Computed values

## OH-terminated amorphous HfO₂ (6.7 OH nm⁻²), reaction [C3H4F3S]* + Hf(NMe2)4 → NMe2* + [C3H4F3S]Hf(NMe2)3 (Hf(NMe2)4 = tetrakis(dimethylamido)hafnium) at a full inhibitor layer of CF3C2H4SH (bound by CF3C2H4SH + OH* → C3H4SF3* + H2O; 3.3 per nm²), 1.19 nm² cell
r2SCAN+rVV10 results
remark: not checked against measurements; one patch of a glass that a learned potential made
ΔE_r for forming the adsorbed products from the non-interacting reactants: -0.76 eV
reaction energy to the fully separated products, referenced to the separated reactants: 0.05 eV